DFT results

missing O atom near the interface of a Si4O5N2 film on Si(001), 4.7 Å into the amorphous Si4O5N2 from interface 1, total charge 0, reaction: among the atoms of Si-Si + a free H atom, a step that forms Si-H | hybrid DFT (HSE06) (remark: one path at one site in one model; a more direct path may be much lower; a doubtful saddle; no saddle lies above both ends; not checked against measurements) | energy of the transition state relative to the neutral site alone and a free H atom: 0.06 eV
missing O atom near the interface of amorphous SiO2 with amorphous InGaZnO4, atomistic model 2, 5.4 Å into the amorphous SiO2 from interface 1, total charge 0, reaction: Si-Si + a free H atom → Si• + H-Si, or a bridge of H | LC-ωPBE (remark: one path at one site in one model; a doubtful saddle; no saddle lies above both ends; not checked against measurements) | energy of the transition state relative to the neutral site alone and a free H atom: 0.20 eV